Calculated properties

Formula, Symmetry, System, Theory, Remark, Result
SrVAsO6, P312, -, PET-MAD-S 1.6 (machine-learned potential), -, K_0 118 GPa
C₄₀H₆₀N₂O₆, No. 2, -, PET-OMAD-S+D3(BJ) (machine-learned potential), doubtful: the cell isn't fully relaxed; without LO-TO splitting, maximum zone-center phonon frequency (no LO-TO splitting) 3134 cm-1
C₄H₇N₃Te₂, No. 14, -, r2SCAN+rVV10, "doubtful: the cells may differ in a second way, such as a distortion that only some of them made, so their differences needn't come from the stated change", cell volume per atom 13.2 Å³ per atom
ordered GaTe₀.₅Se₀.₅, No. 164, -, PET-OMAD-S+D3(BJ) (machine-learned potential), -, cell volume per atom 25.4 Å³ per atom
Ni₂Mo, No. 191, -, MACE-MPA-0 (machine-learned potential), -, cell volume per atom 12.3 Å³ per atom
Al₃B₄N₆As, No. 160, +1.6% biaxial (0001) strain at constant perpendicular cell length, PET-MAD-S 1.6 (machine-learned potential), -, strain-induced change in total energy 7.604 meV per atom; direction-averaged in-plane stress σ_ip (positive for tension) 8.201 GPa
Rh₄MoAl₅, No. 123, lattice fixed to that of Ti₅MoRh₄, GGA-PBEsol, -, calculated E_gap 0.00 eV
C₆H₅IN₂, No. 2, at 4 gigapascals, HSE06+D3, -, calculated E_g^dir 2.168 eV
Ga₃InPAs₂Sb, No. 1, -, vdW-DF-C09, -, calculated E_gap 0.16 eV
Fe₂CsAs₂, No. 139, -, r²SCAN, -, total magnetic moment per atom 0.61 μB per atom
SrCaP4O8, Cm, -, rev-vdW-DF2, -, effective mass of electrons 0.93 m₀
ZnIr₂Ta₂, No. 127, -, TM, doubtful: it includes the strain energy of another functional's geometry, ΔE_f -0.30 eV atom⁻¹